First-principles data

hafnon (HfSiO<sub>4</sub>), oxygen divacancy, charge -1, spin 1/2, about C1 symmetry, nucleus: Hf with 6 O at 2.13 to 2.58 Å, with the most spin; r2SCAN on HSE06 geometries (remark: hardly checked against measurements for such a metal; this charge is never the stable one; the orbital term is left out, and may be large; the isotropic part lacks core polarization); ¹⁷⁷Hf isotropic hyperfine parameter a<sub>iso</sub> -29.8 MHz; b(¹⁷⁷Hf) in A∥ = a + 2b -5.88 MHz
HfO2 (Pca21), F on O's site, charge 0, spin 1/2, on the O site with 3 Hf at a mean 2.10 Å, about C1 symmetry, nucleus: Hf with 7 O at 2.07 to 2.19 Å, 3.3 Å from the atom with the most spin; PBEsol on HSE06 geometries (remark: hardly checked against measurements for such a metal; this charge is never the stable one; the electron may be partly the host's own; the orbital term is left out, and may be large; the isotropic part lacks core polarization); ¹⁷⁷Hf isotropic hyperfine parameter a<sub>iso</sub> -7.05 MHz; b(¹⁷⁷Hf) in A∥ = a + 2b 2.71 MHz